formula & symmetry & method & result & experimental value \\
\hline
K3YNp2S6 & C2/m & r2SCAN+rVV10 shifted to the HSE06 gap & RI (long-wavelength limit) 2.34; ion-clamped dielectric constant 5.49; refractive index n (λ = 589 nm) 2.65; birefringence in the long-wavelength limit 0.365; birefringence Δn at 589 nm 0.675; photon energy hν at the 1 per micron onset of direct absorption 1.78 eV & - \\
Ba2Cu2HfSe5 & C2/m & r2SCAN+rVV10 shifted to the HSE06 gap & RI (long-wavelength limit) 2.84; ion-clamped dielectric constant 8.07; refractive index n (λ = 589 nm) 3.09; birefringence in the long-wavelength limit 0.260; birefringence Δn at 589 nm 0.504; photon energy hν at the 1 per micron onset of direct absorption 1.05 eV & - \\
Sr3Ga10GeO20 & C2/m & r2SCAN shifted to the HSE06 gap & RI (long-wavelength limit) 1.77; ion-clamped dielectric constant 3.15; refractive index n (λ = 589 nm) 1.80; birefringence in the long-wavelength limit 0.030; birefringence Δn at 589 nm 0.031; ν_d 44 & - \\
LaTm3S6 & P2_1/m & r2SCAN shifted to the HSE06 gap & RI (long-wavelength limit) 2.49; ion-clamped dielectric constant 6.18; refractive index n (λ = 589 nm) 2.65; birefringence in the long-wavelength limit 0.021; birefringence Δn at 589 nm 0.026; photon energy hν at the 1 per micron onset of direct absorption 2.59 eV & - \\
C4H21NO6 & P2_1/m & r2SCAN+rVV10 shifted to the HSE06 gap & RI (long-wavelength limit) 1.50; ion-clamped dielectric constant 2.24; refractive index n (λ = 589 nm) 1.51; birefringence in the long-wavelength limit 0.007; birefringence Δn at 589 nm 0.008; ν_d 76 & - \\
HoBi2O4Br & P4/mmm & r2SCAN shifted to the HSE06 gap & RI (long-wavelength limit) 2.27; ion-clamped dielectric constant 5.16; refractive index n (λ = 589 nm) 2.36; birefringence in the long-wavelength limit 0.088; birefringence Δn at 589 nm 0.091; photon energy hν at the 1 per micron onset of direct absorption 3.06 eV & - \\
ferric borate & Pnma & r2SCAN+U shifted to the HSE06 gap & RI (long-wavelength limit) 2.04; ion-clamped dielectric constant 4.16; refractive index n (λ = 589 nm) 2.13; birefringence in the long-wavelength limit 0.032; birefringence Δn at 589 nm 0.037; ν_d 14 & FeBO3 (calcite type, R-3c): refractive index 2.1 (single crystal, at 525 nm) \\
AgRhF4 & P2_1/c & r2SCAN shifted to the HSE06 gap & RI (long-wavelength limit) 1.97; ion-clamped dielectric constant 3.89; refractive index n (λ = 589 nm) 2.10; birefringence in the long-wavelength limit 0.060; birefringence Δn at 589 nm 0.065; photon energy hν at the 1 per micron onset of direct absorption 2.83 eV & - \\
Y2CuInSe4 & Cmcm & r2SCAN+rVV10 shifted to the HSE06 gap & RI (long-wavelength limit) 2.90; ion-clamped dielectric constant 8.40; refractive index n (λ = 589 nm) 3.20; birefringence in the long-wavelength limit 0.014; birefringence Δn at 589 nm 0.204; photon energy hν at the 1 per micron onset of direct absorption 1.56 eV & - \\
polonium sulfide & P1 & r2SCAN+rVV10 shifted to the HSE06 gap & RI (long-wavelength limit) 4.15; ion-clamped dielectric constant 17.2; refractive index n (λ = 589 nm) 5.65; birefringence in the long-wavelength limit 0.883; birefringence Δn at 589 nm 1.668; photon energy hν at the 1 per micron onset of direct absorption 1.55 eV & - \\
CaPd(PO4)2 & P-3 & r2SCAN shifted to the HSE06 gap & RI (long-wavelength limit) 2.14; ion-clamped dielectric constant 4.60; refractive index n (λ = 589 nm) 2.31; birefringence in the long-wavelength limit 0.149; birefringence Δn at 589 nm 0.185; ν_d 7.9 & - \\
CdGaAlS4 & I-4 & r2SCAN shifted to the HSE06 gap & RI (long-wavelength limit) 2.23; ion-clamped dielectric constant 4.99; refractive index n (λ = 589 nm) 2.32; birefringence in the long-wavelength limit 0.026; birefringence Δn at 589 nm 0.026; ν_d 19 & - \\
CsSbBrF3 & P-1 & r2SCAN shifted to the HSE06 gap & RI (long-wavelength limit) 1.74; ion-clamped dielectric constant 3.02; refractive index n (λ = 589 nm) 1.78; birefringence in the long-wavelength limit 0.151; birefringence Δn at 589 nm 0.176; ν_d 25 & - \\
CsH2F3 & P2_12_12_1 & r2SCAN shifted to the HSE06 gap & RI (long-wavelength limit) 1.40; ion-clamped dielectric constant 1.95; refractive index n (λ = 589 nm) 1.40; birefringence in the long-wavelength limit 0.004; birefringence Δn at 589 nm 0.004; ν_d 100 & - \\
C16H28N10O10Zn & P-1 & r2SCAN+rVV10 shifted to the HSE06 gap & RI (long-wavelength limit) 1.65; ion-clamped dielectric constant 2.74; refractive index n (λ = 589 nm) 1.68; birefringence in the long-wavelength limit 0.141; birefringence Δn at 589 nm 0.152; ν_d 40 & - \\
Cs2AgVBr6 & Fm-3m & r2SCAN+U+rVV10 shifted to the HSE06 gap & RI (long-wavelength limit) 2.01; ion-clamped dielectric constant 4.04; refractive index n (λ = 589 nm) 2.12; photon energy hν at the 1 per micron onset of direct absorption 2.53 eV; calculated E_onset − E_g 0.02 eV; photon energy hν at the 10 per micron onset of direct absorption 3.47 eV & - \\
Ba3YSb3 & C2/c & r2SCAN+rVV10 shifted to the HSE06 gap & RI (long-wavelength limit) 3.24; ion-clamped dielectric constant 10.5; refractive index n (λ = 589 nm) 3.79; birefringence in the long-wavelength limit 0.261; birefringence Δn at 589 nm 0.224; photon energy hν at the 1 per micron onset of direct absorption 1.02 eV & - \\
C12H8Br2N2O2Os & Pc & r2SCAN+rVV10 shifted to the HSE06 gap & RI (long-wavelength limit) 1.93; ion-clamped dielectric constant 3.71; refractive index n (λ = 589 nm) 2.01; birefringence in the long-wavelength limit 0.161; birefringence Δn at 589 nm 0.191; ν_d 12 & - \\
Cs2HgTe & Fm-3m & r2SCAN+rVV10 shifted to the HSE06 gap & RI (long-wavelength limit) 2.39; ion-clamped dielectric constant 5.71; refractive index n (λ = 589 nm) 2.80; photon energy hν at the 1 per micron onset of direct absorption 2.68 eV; calculated E_onset − E_g 0.25 eV; photon energy hν at the 10 per micron onset of direct absorption 2.69 eV & - \\
ZnSnP2O7 & P-1 & r2SCAN shifted to the HSE06 gap & RI (long-wavelength limit) 1.74; ion-clamped dielectric constant 3.02; refractive index n (λ = 589 nm) 1.77; birefringence in the long-wavelength limit 0.048; birefringence Δn at 589 nm 0.053; ν_d 37 & - \\
SrYO(BO3) & Pnma & r2SCAN shifted to the HSE06 gap & RI (long-wavelength limit) 1.74; ion-clamped dielectric constant 3.03; refractive index n (λ = 589 nm) 1.76; birefringence in the long-wavelength limit 0.023; birefringence Δn at 589 nm 0.024; ν_d 57 & - \\
ScSeCl & P42/mmc & r2SCAN+rVV10 shifted to the HSE06 gap & RI (long-wavelength limit) 2.34; ion-clamped dielectric constant 5.48; refractive index n (λ = 589 nm) 2.53; birefringence in the long-wavelength limit 0.273; birefringence Δn at 589 nm 0.426; photon energy hν at the 1 per micron onset of direct absorption 2.93 eV & - \\
CuCo(PO4)2 & P2_1/m & r2SCAN+U shifted to the HSE06 gap & RI (long-wavelength limit) 2.31; ion-clamped dielectric constant 5.34; refractive index n (λ = 589 nm) 2.54; birefringence in the long-wavelength limit 0.720; birefringence Δn at 589 nm 1.361; photon energy hν at the 1 per micron onset of direct absorption 1.37 eV & - \\
RbAgRuBr6 & C2 & r2SCAN+rVV10 shifted to the HSE06 gap & RI (long-wavelength limit) 2.28; ion-clamped dielectric constant 5.21; refractive index n (λ = 589 nm) 2.03; birefringence in the long-wavelength limit 0.384; birefringence Δn at 589 nm 0.163; photon energy hν at the 1 per micron onset of direct absorption 1.31 eV & - \\